Relaxed structures from a DFT study of an O vacancy holding one H in amorphous In-Al-Zn oxide (In:Al:Zn = 3:1:2)

They can include metastable forms and reference structures, such as a clean host or a free molecule. Learned potentials proposed many of the starting structures, and made any amorphous part.

A periodic cell (Al11HIn33O87Zn22, charge +1), relaxed in r2SCAN:
154
Lattice="12.5722 0 0 0 12.5722 0 0 0 12.5722" pbc="T T T"
In 7.859 8.593 0.064
O 2.929 9.872 0.1
In 10.38 0.652 0.17
In 6.22 3.958 0.249
In 4.805 10.751 0.175
O 5.896 6.083 0.288
O 8.419 12.333 0.523
O 4.816 0.267 0.715
O 8.376 4.073 0.68
Al 4.304 6.627 0.697
Zn 0.702 2.766 0.94
O 11.121 5.87 0.938
O 6.354 9.679 1.044
O 1.184 11.987 1.03
Zn 9.029 6.019 1.089
O 11.511 2.104 1.212
O 3.245 5.288 1.205
O 2.526 2.108 1.252
Zn 11.921 7.602 1.292
O 1.302 7.675 1.344
In 6.824 0.923 1.356
Zn 9.334 10.857 1.666
O 11.216 9.293 1.807
In 2.932 0.091 1.891
Zn 1.565 5.915 1.885
O 10.9 12.05 1.94
O 5.714 2.809 2.019
Zn 3.771 3.431 1.985
O 8.308 7.86 2.046
O 4.191 7.7 2.12
Zn 2.836 9.202 2.068
In 0.035 10.787 2.23
O 3.993 10.824 2.338
O 0.77 4.376 2.604
O 8.758 1.285 2.687
In 8.763 3.339 2.656
In 6.213 8.444 2.679
In 11.381 5.067 2.996
O 9.263 5.395 2.987
In 11.193 1.207 3.13
In 9.979 8.487 3.335
O 11.697 7.088 3.399
O 1.451 9.648 3.366
O 6.31 0.366 3.468
O 8.765 10.447 3.495
O 10.667 3.182 3.705
O 6.063 6.633 3.699
O 3.573 4.217 3.751
O 2.992 0.353 3.944
Zn 5.898 2.415 3.986
In 4.082 6.233 4.013
O 0.155 12.091 4.027
In 4.883 11.492 4.064
O 7.413 3.706 4.198
H 2.334 6.954 4.292
In 8.232 12.493 4.344
In 0.523 8.204 4.428
O 5.971 9.657 4.361
In 7.765 5.825 4.46
O 0.544 2.105 4.552
In 1.713 3.874 4.593
Al 1.436 0.554 4.734
O 11.306 9.617 4.84
O 10.361 0.159 4.924
O 8.914 7.584 4.928
Al 11.516 11.381 5.117
In 7.874 9.397 5.276
Zn 11.593 3.159 5.456
O 0.005 4.885 5.455
O 5.184 2.383 5.757
O 7.837 1.383 6.021
Zn 8.216 3.311 5.973
O 4.606 5.549 5.966
O 8.02 11.264 6.113
O 4.982 11.629 6.139
O 12.395 7.698 6.347
O 1.633 0.299 6.431
O 2.701 3.536 6.447
Al 4.459 3.838 6.467
O 7.807 5.192 6.513
Zn 9.76 1.08 6.569
O 10.14 2.998 6.629
O 6.952 8.056 6.713
Al 12.191 5.98 6.799
Al 11.41 9.221 6.826
O 11.96 11.029 6.757
Zn 5.629 9.91 6.932
Zn 3.184 11.764 6.917
In 5.925 0.851 7.063
In 8.807 7.101 7.244
O 4.183 8.619 7.167
O 9.675 9.099 7.207
Zn 2.319 1.867 7.28
In 5.351 6.914 7.286
O 10.529 5.863 7.388
O 2.176 10.363 7.752
O 3.929 0.599 8.034
O 5.384 3.893 8.013
Al 0.548 10.881 8.096
In 8.673 10.92 8.079
O 10.001 0.233 8.231
Zn 7.226 4.572 8.406
O 0.382 5.612 8.373
In 10.455 4.062 8.509
Al 3.222 9.195 8.53
O 12.276 9.332 8.456
O 6.737 10.24 8.461
O 7.01 0.511 8.817
O 11.999 2.729 8.98
O 8.568 3.274 9.017
O 8.043 6.32 9.077
Zn 8.657 1.332 9.16
O 2.31 2.35 9.178
O 4.993 6.543 9.311
O 2.335 7.867 9.337
O 0.598 12.124 9.307
In 0.133 7.508 9.427
In 11.505 0.772 9.646
Al 3.276 0.948 9.63
In 1.044 3.931 9.577
O 4.231 9.891 9.74
In 4.691 3.716 9.945
O 2.904 4.949 10.045
Al 3.397 6.644 10.033
Al 5.933 9.974 9.974
O 9.309 10.886 10.003
O 4.717 1.672 10.33
O 10.82 7.914 10.254
Zn 9.577 6.541 10.371
O 10.382 4.739 10.619
Zn 6.333 0.716 10.651
O 6.647 4.415 10.678
In 6.611 6.557 10.746
O 9.806 1.601 10.891
O 6.616 8.633 10.908
In 10.877 9.887 10.931
O 2.759 0.203 11.134
In 8.704 3.409 11.22
O 0.693 6.586 11.23
O 6.217 11.332 11.157
O 0.367 9.664 11.335
O 11.582 12.104 11.437
Zn 8.185 11.297 11.481
In 1.135 11.595 11.5
O 3.579 7.095 11.731
O 0.794 3.841 11.803
Zn 11.908 5.258 11.831
O 8.449 6.718 11.94
In 1.802 8.277 11.934
O 7.043 1.998 12.035
Zn 2.565 4.596 12.045
O 4.246 3.551 12.078
Zn 3.825 1.609 12.198
O 9.387 9.943 12.474

A periodic cell (Al11HIn33O87Zn22, charge +1), relaxed in HSE06:
154
Lattice="12.5722 0 0 0 12.5722 0 0 0 12.5722" pbc="T T T"
In 7.863 8.594 0.066
O 2.991 9.817 0.114
In 10.378 0.672 0.171
In 6.219 3.953 0.243
In 4.823 10.742 0.201
O 5.896 6.071 0.276
O 8.425 12.358 0.524
O 4.805 0.257 0.708
O 8.373 4.056 0.67
Al 4.309 6.617 0.692
Zn 0.701 2.782 0.929
O 11.113 5.883 0.929
O 6.359 9.659 1.045
O 1.212 11.931 1.027
Zn 9.022 6.012 1.073
O 2.52 2.091 1.249
O 11.517 2.095 1.216
O 3.251 5.287 1.212
In 6.812 0.927 1.347
Zn 11.93 7.608 1.304
O 1.3 7.676 1.339
Zn 9.338 10.882 1.67
O 11.219 9.296 1.837
In 2.931 0.079 1.891
O 10.915 12.06 1.93
O 5.725 2.802 2.015
Zn 3.772 3.424 1.974
Zn 1.618 5.947 1.962
O 8.304 7.859 2.041
O 4.209 7.681 2.116
Zn 2.849 9.194 2.077
In 0.035 10.788 2.239
O 3.999 10.829 2.352
In 8.762 3.334 2.645
O 0.764 4.405 2.624
O 8.771 1.286 2.709
In 6.209 8.421 2.667
In 11.371 5.068 2.954
O 9.254 5.383 2.973
In 11.162 1.206 3.126
In 9.958 8.492 3.33
O 11.669 7.079 3.401
O 1.438 9.62 3.365
O 6.325 0.35 3.46
O 8.764 10.445 3.493
O 10.671 3.193 3.681
O 3.567 4.201 3.747
O 6.072 6.629 3.714
O 2.982 0.344 3.932
Zn 5.918 2.408 3.99
In 4.105 6.197 4.013
O 0.152 12.073 4.031
In 4.897 11.488 4.064
O 7.432 3.7 4.19
H 2.348 6.885 4.204
O 5.974 9.655 4.324
In 7.775 5.814 4.449
In 0.474 8.213 4.416
In 8.234 12.473 4.354
O 0.548 2.103 4.538
In 1.711 3.869 4.593
Al 1.428 0.552 4.719
O 10.368 0.148 4.921
O 8.891 7.593 4.918
O 11.302 9.605 4.852
Al 11.517 11.369 5.125
In 7.835 9.383 5.257
Zn 11.585 3.175 5.436
O 0.029 4.867 5.491
O 5.205 2.412 5.769
O 7.828 1.355 6.009
Zn 8.238 3.292 5.955
O 4.609 5.569 5.981
O 8.077 11.215 6.118
O 4.994 11.646 6.137
O 12.409 7.678 6.33
O 1.631 0.302 6.411
O 2.715 3.541 6.431
Al 4.463 3.857 6.478
O 7.833 5.189 6.493
Zn 9.751 1.058 6.566
O 10.145 2.974 6.626
O 6.956 8.069 6.735
Al 12.203 5.969 6.813
Al 11.429 9.194 6.828
O 11.953 11.008 6.764
Zn 3.178 11.778 6.912
Zn 5.638 9.958 7.001
In 5.904 0.88 7.069
In 8.808 7.082 7.228
O 4.19 8.658 7.168
O 9.712 9.046 7.244
Zn 2.315 1.875 7.258
In 5.334 6.954 7.284
O 10.538 5.848 7.395
O 2.185 10.384 7.778
O 3.909 0.62 8.03
O 5.377 3.914 8.026
In 8.739 10.846 8.076
Al 0.544 10.867 8.1
O 9.97 0.224 8.24
Zn 7.228 4.58 8.397
O 0.388 5.619 8.392
O 12.311 9.299 8.438
In 10.445 4.054 8.507
Al 3.231 9.211 8.541
O 6.783 10.276 8.494
O 6.939 0.607 8.832
O 11.969 2.736 9.015
O 8.568 3.282 9.013
O 8.041 6.33 9.065
Zn 8.627 1.331 9.151
O 2.243 2.336 9.154
O 4.997 6.564 9.304
O 2.352 7.878 9.341
O 0.54 12.11 9.303
In 0.147 7.505 9.435
In 11.472 0.774 9.641
Al 3.235 0.967 9.618
In 1.034 3.928 9.583
O 4.266 9.906 9.721
In 4.705 3.728 9.958
O 2.914 4.942 10.024
Al 3.398 6.641 10.025
Al 5.958 9.986 9.991
O 9.34 10.866 10.008
O 4.66 1.696 10.336
O 10.849 7.914 10.284
Zn 9.575 6.556 10.36
O 10.368 4.748 10.614
Zn 6.272 0.724 10.662
O 6.649 4.425 10.679
In 6.614 6.564 10.738
O 9.777 1.604 10.897
O 6.628 8.634 10.912
In 10.882 9.874 10.964
O 2.712 0.217 11.113
In 8.7 3.415 11.208
O 0.709 6.605 11.23
O 6.229 11.336 11.178
O 0.372 9.686 11.361
O 11.571 12.139 11.441
Zn 8.203 11.305 11.48
In 1.094 11.627 11.49
O 3.566 7.061 11.729
O 0.801 3.864 11.797
Zn 11.907 5.276 11.821
O 8.441 6.731 11.93
In 1.811 8.284 11.944
O 7.018 2.002 12.038
Zn 2.572 4.639 12.032
O 4.246 3.564 12.084
Zn 3.79 1.613 12.196
O 9.384 9.944 12.485

A periodic cell (Al11HIn33O87Zn22, net moment 1 μB), relaxed in r2SCAN:
154
Lattice="12.5722 0 0 0 12.5722 0 0 0 12.5722" pbc="T T T"
In 7.924 8.663 0.034
In 10.443 0.552 0.113
In 6.277 3.905 0.288
O 5.875 6.046 0.327
In 4.857 10.76 0.254
O 8.45 12.35 0.499
Zn 0.625 2.581 0.642
O 8.448 4.079 0.628
Al 4.292 6.662 0.669
O 4.796 0.307 0.751
O 11.089 5.894 0.911
O 1.228 11.805 1.009
O 11.47 2.066 1.147
Zn 8.998 6.009 1.081
O 6.544 9.888 1.086
O 2.369 2.025 1.152
O 3.02 5.52 1.152
Zn 11.969 7.573 1.307
In 6.851 0.852 1.415
O 1.342 7.9 1.47
Zn 3.419 3.621 1.674
Zn 9.274 10.887 1.687
O 4.278 7.999 1.787
O 11.231 9.262 1.824
In 2.89 0.095 1.884
O 10.903 12.011 1.931
O 8.317 7.833 1.987
O 6.291 2.801 2.109
In 0.041 10.741 2.284
O 3.9 10.778 2.27
Zn 1.757 6.229 2.442
In 6.248 8.429 2.525
Zn 2.854 9.123 2.468
In 8.517 3.309 2.7
O 0.811 4.566 2.727
O 8.809 1.254 2.779
In 11.331 5.01 2.903
O 9.17 5.342 2.972
In 11.066 1.205 3.103
In 9.94 8.492 3.343
O 6.37 0.013 3.362
O 11.566 7.044 3.394
O 3.674 3.715 3.544
O 8.703 10.354 3.478
O 1.414 9.668 3.593
O 10.624 3.181 3.684
O 6.008 6.773 3.755
O 2.978 0.241 3.952
Zn 5.474 3.029 3.952
O 0.127 12.086 4.035
H 1.912 6.821 4.073
In 4.818 11.421 4.065
O 7.308 3.823 4.344
O 5.74 9.473 4.317
In 0.426 8.102 4.443
In 8.195 12.465 4.384
In 1.808 3.872 4.527
In 7.703 5.881 4.463
O 0.581 2.115 4.567
Al 1.416 0.542 4.731
O 10.339 0.11 4.935
In 4.315 7.434 4.86
O 11.272 9.582 4.867
O 8.858 7.609 4.962
Al 11.506 11.348 5.123
In 7.684 9.37 5.21
Zn 11.602 3.212 5.414
O 0.083 4.838 5.615
O 5.247 2.5 5.866
O 7.837 1.353 6.043
Zn 8.093 3.322 6.039
O 4.639 5.601 5.966
O 8.056 11.174 6.103
O 5.039 11.53 6.179
O 1.669 0.293 6.429
O 2.724 3.604 6.417
O 12.388 7.658 6.395
Zn 9.777 1.124 6.531
O 10.08 3.042 6.577
Al 4.458 3.929 6.553
O 7.64 5.299 6.627
O 6.932 8.114 6.789
O 11.974 10.996 6.76
Al 12.201 5.956 6.893
O 4.229 8.292 6.894
Al 11.458 9.18 6.854
Zn 3.225 11.756 6.927
In 5.933 0.839 7.027
Zn 2.35 1.903 7.174
In 8.831 7.118 7.245
Zn 5.655 9.85 7.22
O 9.768 9.031 7.321
O 10.507 5.825 7.417
In 5.684 6.595 7.448
O 2.194 10.237 7.518
O 3.946 0.606 8.031
Al 0.625 10.831 8.034
In 8.854 10.862 8.036
O 5.311 4.125 8.134
O 10.057 0.223 8.17
Al 3.237 9.013 8.201
In 10.448 3.998 8.49
O 0.345 5.663 8.513
O 12.335 9.321 8.475
Zn 7.242 4.503 8.6
O 6.989 10.219 8.569
O 6.964 0.589 8.822
O 12.012 2.676 8.932
O 2.383 2.484 9.05
O 8.58 3.199 9.051
O 7.978 6.374 9.1
O 4.473 9.825 9.103
Zn 8.685 1.223 9.166
O 2.371 7.842 9.206
O 0.713 12.071 9.238
O 5.028 6.623 9.399
In 1.033 3.924 9.542
In 11.586 0.693 9.593
Al 3.279 1.075 9.586
In 0.212 7.584 9.581
Al 3.416 6.712 10.025
Al 5.985 9.988 9.956
O 9.414 10.966 10.009
In 4.613 3.83 10.103
O 2.865 5.034 10.158
O 4.7 1.792 10.345
Zn 9.557 6.554 10.327
O 10.87 7.882 10.368
Zn 6.303 0.773 10.639
O 10.336 4.732 10.575
O 6.612 4.429 10.695
O 9.873 1.518 10.842
In 6.598 6.575 10.848
O 6.495 8.667 11.021
In 10.936 9.906 10.953
O 2.641 0.44 11.076
O 6.181 11.364 11.12
O 0.426 9.575 11.235
In 8.756 3.302 11.25
O 0.773 6.637 11.437
Zn 8.185 11.346 11.428
In 1.307 11.51 11.438
O 11.72 12.066 11.399
O 0.666 3.859 11.703
O 3.601 7.206 11.699
Zn 11.788 5.263 11.805
O 8.454 6.77 11.922
O 7.09 1.969 12.006
O 3.047 10.187 12.017
Zn 2.073 5.191 12.056
In 1.925 8.438 12.114
Zn 3.796 1.631 12.208
O 4.254 3.561 12.35
O 9.438 10.006 12.462

A periodic cell (Al11HIn33O87Zn22, net moment 1 μB), relaxed in HSE06:
154
Lattice="12.5722 0 0 0 12.5722 0 0 0 12.5722" pbc="T T T"
In 7.914 8.654 0.047
In 10.437 0.554 0.105
In 4.847 10.762 0.249
In 6.284 3.904 0.294
O 5.862 6.042 0.316
O 8.454 12.354 0.503
Zn 0.622 2.551 0.596
O 8.447 4.069 0.624
Al 4.281 6.652 0.665
O 4.789 0.295 0.753
O 11.098 5.901 0.917
O 1.235 11.783 1.014
O 2.363 2.009 1.143
O 11.473 2.046 1.134
O 3.009 5.507 1.132
Zn 9.002 6.004 1.081
O 6.496 9.832 1.064
Zn 11.966 7.591 1.323
In 6.852 0.856 1.407
O 1.34 7.898 1.442
Zn 3.404 3.614 1.672
Zn 9.299 10.884 1.683
O 4.263 7.955 1.818
O 11.219 9.277 1.844
In 2.885 0.082 1.881
O 10.913 12.023 1.923
O 8.303 7.836 1.996
O 6.311 2.799 2.11
In 0.034 10.75 2.293
O 3.904 10.774 2.275
Zn 1.767 6.239 2.43
In 6.227 8.413 2.534
Zn 2.846 9.125 2.46
In 8.513 3.311 2.696
O 8.813 1.267 2.794
O 0.811 4.601 2.775
In 11.333 5.021 2.897
O 9.171 5.332 2.972
In 11.038 1.207 3.087
In 9.932 8.497 3.349
O 6.397 12.563 3.34
O 11.549 7.051 3.391
O 3.668 3.726 3.541
O 8.714 10.35 3.474
O 1.384 9.65 3.572
O 10.644 3.187 3.662
O 6.025 6.79 3.8
O 2.978 0.236 3.934
Zn 5.472 3.063 3.958
In 4.84 11.425 4.049
O 0.131 12.081 4.039
H 1.906 6.851 4.094
O 7.321 3.834 4.337
O 5.77 9.497 4.304
In 0.414 8.093 4.439
In 8.202 12.449 4.383
In 1.814 3.868 4.537
In 7.717 5.883 4.467
O 0.604 2.117 4.57
Al 1.42 0.541 4.719
O 10.349 0.106 4.925
In 4.304 7.406 4.873
O 11.274 9.578 4.881
O 8.855 7.614 4.962
Al 11.513 11.345 5.129
In 7.686 9.364 5.204
Zn 11.602 3.211 5.402
O 0.092 4.819 5.642
O 5.271 2.531 5.883
O 7.827 1.329 6.03
Zn 8.105 3.305 6.021
O 4.654 5.619 6.013
O 8.111 11.146 6.094
O 5.043 11.562 6.162
O 1.681 0.296 6.41
O 2.749 3.61 6.408
O 12.383 7.639 6.382
Zn 9.766 1.102 6.525
O 10.082 3.021 6.575
Al 4.473 3.945 6.583
O 7.659 5.31 6.618
O 6.956 8.139 6.812
Al 11.469 9.167 6.847
O 11.976 10.986 6.766
Al 12.202 5.944 6.9
O 4.24 8.31 6.894
Zn 3.226 11.768 6.925
In 5.921 0.863 7.03
Zn 2.355 1.909 7.16
In 8.84 7.108 7.244
Zn 5.656 9.885 7.224
O 9.792 9.002 7.343
O 10.513 5.81 7.434
In 5.691 6.648 7.461
O 2.212 10.247 7.541
O 3.935 0.623 8.033
Al 0.628 10.817 8.037
In 8.88 10.825 8.034
O 10.035 0.215 8.177
O 5.316 4.117 8.162
Al 3.252 9.016 8.21
In 10.438 3.987 8.49
O 0.354 5.66 8.516
O 12.364 9.293 8.454
Zn 7.241 4.518 8.599
O 6.99 10.287 8.565
O 6.925 0.664 8.825
O 2.323 2.464 9.037
O 11.985 2.677 8.963
O 8.579 3.211 9.054
O 7.976 6.383 9.096
O 4.496 9.817 9.104
Zn 8.668 1.231 9.156
O 2.385 7.84 9.205
O 0.676 12.057 9.236
O 5.036 6.622 9.405
In 1.019 3.92 9.541
In 11.566 0.685 9.587
Al 3.248 1.087 9.58
In 0.215 7.572 9.565
Al 3.421 6.705 10.024
Al 6.007 9.996 9.953
O 9.427 10.942 10.007
In 4.635 3.838 10.128
O 2.882 5.023 10.155
Zn 9.555 6.56 10.332
O 4.656 1.806 10.351
O 10.884 7.881 10.362
Zn 6.262 0.781 10.638
O 10.323 4.733 10.577
O 6.619 4.438 10.71
O 9.849 1.517 10.847
In 6.605 6.579 10.85
O 6.541 8.669 10.99
In 10.929 9.891 10.963
O 2.616 0.434 11.063
O 6.185 11.364 11.126
In 8.749 3.3 11.247
O 0.413 9.593 11.253
O 0.776 6.647 11.412
Zn 8.192 11.337 11.431
In 1.291 11.512 11.444
O 11.711 12.084 11.397
O 0.661 3.867 11.691
O 3.591 7.207 11.698
Zn 11.779 5.266 11.803
O 8.449 6.776 11.928
O 7.079 1.968 12.007
Zn 2.066 5.208 12.032
O 3.043 10.183 12.024
In 1.918 8.443 12.095
Zn 3.783 1.622 12.208
O 4.277 3.549 12.366
O 9.425 9.99 12.46

A periodic cell (Al11HIn33O87Zn22, charge -1), relaxed in r2SCAN:
154
Lattice="12.5722 0 0 0 12.5722 0 0 0 12.5722" pbc="T T T"
In 10.403 0.589 0.128
In 7.854 8.551 0.079
In 6.244 3.945 0.207
O 5.903 6.061 0.192
In 4.813 10.69 0.22
O 8.417 12.311 0.509
Al 4.321 6.642 0.598
O 4.813 0.236 0.7
O 8.401 4.069 0.68
Zn 0.694 2.838 0.993
O 11.154 5.878 0.986
O 1.135 12.017 0.996
Zn 9.094 6.014 1.103
O 6.484 9.794 1.091
O 11.526 2.045 1.181
O 2.511 2.072 1.204
O 3.326 5.278 1.177
In 6.823 0.903 1.348
O 1.41 7.553 1.318
Zn 12.068 7.566 1.419
Zn 9.284 10.79 1.646
O 4.291 7.924 1.775
O 11.173 9.225 1.774
In 2.896 0.067 1.868
O 5.798 2.776 1.933
Zn 3.793 3.387 1.862
O 10.849 11.999 1.904
Zn 2.778 9.182 2.01
O 8.299 7.816 2.061
In 12.549 10.771 2.153
O 3.963 10.802 2.3
Zn 1.95 6.029 2.374
O 0.851 4.371 2.579
O 8.798 1.288 2.697
In 8.781 3.35 2.669
In 6.171 8.422 2.651
O 9.318 5.391 3.029
In 11.124 1.169 3.089
In 11.479 5.089 3.063
O 1.349 9.657 3.202
O 6.322 0.304 3.417
In 10.032 8.441 3.356
O 11.808 7.123 3.49
O 8.81 10.429 3.519
O 5.98 6.576 3.63
O 10.717 3.165 3.678
O 3.848 3.768 3.761
O 2.98 0.294 3.929
Zn 5.671 2.647 3.948
In 4.007 6.001 4.045
In 4.891 11.465 4.014
O 0.118 12.134 3.998
O 7.38 3.717 4.17
O 5.984 9.636 4.343
In 8.203 12.51 4.341
In 7.72 5.842 4.422
In 1.83 3.889 4.547
O 0.633 2.141 4.601
In 0.604 8.289 4.612
Al 1.432 0.551 4.718
O 10.332 0.123 4.917
O 8.92 7.566 4.928
O 11.325 9.606 4.866
Al 11.517 11.372 5.096
In 7.904 9.406 5.256
Zn 11.657 3.134 5.434
O 12.566 4.905 5.42
H 2.07 7.957 5.445
O 5.23 2.303 5.804
Zn 8.206 3.31 5.945
O 7.88 1.383 6.035
O 4.693 5.418 5.972
O 7.891 11.286 6.111
O 4.963 11.583 6.098
O 1.624 0.259 6.419
O 2.729 3.511 6.457
Al 4.495 3.741 6.521
O 7.761 5.18 6.49
Zn 9.796 1.078 6.561
O 10.176 2.982 6.594
O 12.141 7.695 6.603
O 6.949 8.027 6.659
Al 12.088 5.946 6.79
O 11.949 11.056 6.75
Al 11.327 9.271 6.922
Zn 5.628 9.855 6.857
Zn 3.184 11.726 6.88
In 5.963 0.761 7.033
O 4.193 8.566 7.105
In 5.364 6.867 7.229
In 8.802 7.093 7.228
O 9.573 9.171 7.196
Zn 2.303 1.837 7.258
O 10.425 5.75 7.358
O 2.15 10.317 7.685
O 3.937 0.536 8.018
O 5.415 3.809 8.052
Al 0.563 10.931 8.068
In 8.55 10.982 8.092
O 10.023 0.221 8.223
Zn 7.239 4.539 8.398
O 0.281 5.512 8.358
Al 3.194 9.131 8.437
In 10.48 4.003 8.51
O 6.667 10.162 8.45
O 12.203 9.478 8.569
O 7.074 0.392 8.79
O 12.019 2.673 8.978
O 8.582 3.238 9.014
O 8.026 6.304 9.06
Zn 8.681 1.307 9.171
O 2.336 2.335 9.154
O 2.296 7.78 9.182
O 4.985 6.508 9.256
In 0.095 7.499 9.296
O 0.687 12.16 9.283
In 11.539 0.727 9.637
Al 3.277 0.91 9.603
In 1.04 3.899 9.588
O 4.17 9.799 9.687
Al 3.37 6.608 9.945
In 4.679 3.675 9.956
O 2.895 4.913 10.023
Al 5.863 9.917 9.966
O 9.262 10.889 9.987
O 10.748 7.89 10.06
O 4.736 1.621 10.299
Zn 9.581 6.484 10.365
Zn 6.344 0.663 10.63
O 10.396 4.701 10.632
O 6.657 4.386 10.651
In 6.61 6.534 10.708
In 10.866 9.846 10.823
O 9.837 1.574 10.876
O 6.548 8.603 10.948
O 2.76 0.185 11.108
O 0.64 6.604 11.123
O 6.171 11.286 11.129
In 8.732 3.374 11.228
O 0.315 9.611 11.391
O 11.601 12.043 11.384
Zn 8.143 11.239 11.49
In 1.195 11.503 11.504
O 3.542 7.059 11.636
O 0.794 3.859 11.798
Zn 11.929 5.294 11.864
O 8.468 6.695 11.933
In 1.774 8.225 11.924
O 7.08 1.966 11.981
O 4.236 3.509 12.066
Zn 2.55 4.63 12.069
Zn 3.816 1.557 12.17
O 9.381 9.902 12.422
O 2.866 9.943 12.541

A periodic cell (Al11HIn33O87Zn22, charge -1), relaxed in HSE06:
154
Lattice="12.5722 0 0 0 12.5722 0 0 0 12.5722" pbc="T T T"
In 10.395 0.603 0.132
In 7.857 8.545 0.084
In 6.241 3.934 0.215
O 5.897 6.045 0.192
In 4.819 10.683 0.231
O 8.417 12.334 0.512
Al 4.319 6.628 0.6
O 4.789 0.227 0.686
O 8.397 4.05 0.675
Zn 0.687 2.835 0.982
O 11.154 5.881 0.978
O 1.152 11.977 0.992
Zn 9.093 6.005 1.091
O 6.466 9.754 1.08
O 11.523 2.03 1.188
O 2.501 2.056 1.202
O 3.311 5.278 1.171
In 6.799 0.895 1.347
O 1.411 7.561 1.308
Zn 12.072 7.569 1.422
Zn 9.274 10.813 1.654
Zn 3.772 3.393 1.847
O 4.289 7.897 1.788
O 11.177 9.228 1.782
In 2.893 0.051 1.866
O 5.794 2.765 1.941
O 10.853 12.002 1.898
Zn 2.781 9.183 2.008
O 8.299 7.811 2.058
In 12.542 10.776 2.164
O 3.966 10.801 2.304
Zn 1.953 6.039 2.371
O 0.844 4.386 2.593
In 6.166 8.391 2.636
O 8.814 1.291 2.726
In 8.786 3.342 2.659
In 11.472 5.089 3.032
O 9.317 5.376 3.016
In 11.088 1.161 3.088
O 1.332 9.649 3.19
O 6.371 0.192 3.364
In 10.035 8.451 3.356
O 11.8 7.113 3.478
O 8.814 10.403 3.517
O 5.99 6.569 3.65
O 10.727 3.17 3.659
O 3.836 3.797 3.747
O 2.975 0.285 3.911
Zn 5.644 2.768 3.956
In 4.906 11.441 4.008
O 0.11 12.138 3.998
In 4.008 6.024 4.066
O 7.4 3.727 4.157
O 5.976 9.61 4.312
In 8.206 12.477 4.35
In 7.736 5.839 4.411
O 0.651 2.149 4.601
In 1.826 3.899 4.552
In 0.604 8.272 4.591
Al 1.432 0.556 4.7
O 10.335 0.106 4.917
O 8.912 7.569 4.916
O 11.333 9.602 4.867
Al 11.526 11.364 5.105
In 7.863 9.376 5.223
Zn 11.653 3.139 5.418
H 2.08 7.994 5.424
O 0.013 4.883 5.452
O 5.254 2.368 5.817
Zn 8.221 3.285 5.921
O 7.862 1.349 6.016
O 4.693 5.462 6
O 7.954 11.22 6.116
O 4.985 11.613 6.09
O 1.631 0.264 6.393
O 2.743 3.533 6.444
Al 4.495 3.786 6.547
O 7.798 5.171 6.469
O 12.143 7.656 6.529
Zn 9.777 1.052 6.558
O 10.175 2.954 6.589
O 6.966 8.036 6.683
Al 12.105 5.93 6.806
O 11.946 11.033 6.757
Al 11.358 9.226 6.89
Zn 5.649 9.919 6.925
Zn 3.185 11.745 6.872
In 5.941 0.81 7.038
O 4.211 8.621 7.115
Zn 2.302 1.852 7.223
In 5.353 6.922 7.24
In 8.81 7.068 7.211
O 9.624 9.104 7.232
O 10.447 5.74 7.392
O 2.174 10.347 7.72
O 3.919 0.574 8.005
O 5.408 3.841 8.075
Al 0.558 10.893 8.072
In 8.639 10.885 8.08
O 9.986 0.205 8.229
Zn 7.245 4.551 8.386
O 0.309 5.533 8.377
In 10.457 3.983 8.51
Al 3.213 9.153 8.459
O 12.255 9.398 8.512
O 6.724 10.196 8.486
O 6.989 0.487 8.806
O 11.982 2.676 9.014
O 8.572 3.237 9.014
O 2.261 2.323 9.12
O 8.026 6.313 9.051
Zn 8.643 1.292 9.165
O 2.324 7.795 9.195
O 4.995 6.527 9.258
In 0.118 7.492 9.329
O 0.613 12.125 9.281
In 11.501 0.718 9.632
Al 3.235 0.939 9.582
In 1.026 3.897 9.588
O 4.215 9.817 9.685
Al 3.379 6.606 9.946
In 4.702 3.695 9.981
O 2.909 4.906 10.009
Al 5.899 9.928 9.984
O 9.295 10.865 9.994
O 10.797 7.888 10.147
O 4.673 1.652 10.304
Zn 9.576 6.499 10.35
Zn 6.278 0.677 10.637
O 10.375 4.704 10.628
O 6.664 4.394 10.666
In 6.615 6.537 10.711
O 9.804 1.568 10.882
O 6.577 8.601 10.945
In 10.863 9.834 10.891
O 2.708 0.201 11.074
O 0.677 6.607 11.139
In 8.719 3.373 11.22
O 6.184 11.291 11.151
O 0.331 9.626 11.377
O 11.587 12.064 11.398
Zn 8.156 11.25 11.488
In 1.16 11.527 11.493
O 3.543 7.045 11.639
O 0.793 3.866 11.787
Zn 11.924 5.3 11.85
O 8.46 6.702 11.928
In 1.792 8.237 11.929
O 7.048 1.969 11.992
Zn 2.546 4.663 12.046
O 4.237 3.519 12.08
Zn 3.772 1.559 12.165
O 9.365 9.906 12.441
O 2.9 9.922 12.542
